optB88-vdW//rev-vdW-DF2 run on surface reaction Mo(C2H4)Cl4_ads → MoCl4_ads + C2H4_ads over Mo(110) (remark: this method puts whole depositions too far uphill) finished: reaction energy E_rxn, non-interacting separate adsorbates = -0.95 eV
optB88-vdW//rev-vdW-DF2 run on the reaction CHCHCCHCHC* → CCHCHCCHC* + H* on Si-terminated C49-TiSi2(021) (axes a < c < b) (remark: not checked against measurements; the surface itself rearranges) finished: reaction energy E_rxn, non-interacting separate adsorbates = 0.47 eV